First-principles data

According to PET-OMat-S (machine-learned potential), Nb₂AsP (Imm2, orthorhombic) has an atomic volume of 17 Å³/atom.
According to GGA-PBE, HfNb2MoN4 (P2/m) has a D(E) averaged from about 0.2 eV below to about 0.2 eV above E_F of 0.267 states/eV per atom.
According to WC, bromargyrite (AgBr) has a m_e* of 0.18 m_e. Measurements on AgBr (Fm-3m) find an electron mass of 0.288 m_e (rocksalt, polaron mass, cyclotron resonance).
At the r²SCAN level, cadmium tin oxide (CdSnO₃) (C2/m, monoclinic) (-3% biaxial strain in the (001) plane, other dimensions held) shows an avg. in-plane stress (+ = tension) of -8.834 GPa.
According to HSEsol, sodium ytterbium sulfide (NaYbS₂) (R3̄m, rhombohedral) (remark: 4f levels left out) has a computed lowest direct bandgap of 4.241 eV.
According to GGA-PBE, HfMo2 (Fd-3m) has a D(E) averaged from about 0.2 eV below to about 0.2 eV above E_F of 0.533 states/eV per atom.
According to GGA-PBEsol, tin zinc sulfide (Sn₃Zn₂S₅) (I4/mmm, tetragonal) has a min. optical phonon freq. at Γ (imag. as negative) of -125.7 cm^-1.
According to r2SCAN+D3(BJ), a sheet of BiSbSeTe2 (-3% biaxial strain in its plane) (remark: doubtful) has an electron affinity of 3.9 eV.
According to rigid-ion Morse (force field), SnSiO4 (Pmn21) (+2.4% biaxial strain in the (001) plane, other dimensions held) has a ΔE vs. the undeformed cell of 18.70 meV/atom and an avg. in-plane stress (+ = tension) of 11.59 GPa.
According to PET-OMat-S (machine-learned potential), C₂Ge₅Si₅ (P3m1, trigonal) has an isotropic shear modulus μ (Hill approximation) of 48.86 GPa, an aggregate Young's modulus Y (VRH) of 121.4 GPa, a stiffness matrix element C11 of 126.4 GPa, a stiffness matrix element C12 of 36.90 GPa, a stiffness matrix element C13 of 48.32 GPa and a stiffness matrix element C33 of 210.9 GPa.
At the GGA-PBEsol level, magnesium gallium lead oxide (MgGa₂PbO₆) (R3̄, rhombohedral) (at 3 GPa) shows an atomic volume of 12 Å³/atom.
According to RPBE, chromium titanium hafnium nitride (CrTiHfN₃) (P3m1, trigonal) (remark: doubtful: it includes the strain energy of another functional's geometry) has a ΔE_f of -1.1 eV per atom.